First-principles data

Crystal; Case; Method; Remark; ΔEB(Hf 4f7/2) relative to the substrate line [eV]
HfO2 (amorphous, 6.7 surface F per nm²); "surface Hf atom (bonded to 3 O and 4 F, and to O of the adsorbate; 2.7 Å below the adsorbate-free surface's top heavy atom) beside intact adsorbed N2O, areal coverage of 0.84 per square nanometer"; HSE06 ΔSCF on r2SCAN+rVV10 geometries; "its lab check passed, but had no case like this; one small patch, and a learned potential made the glass; the surface is metastable, as it has a lower form; less sure for a transition metal in a compound"; 0.97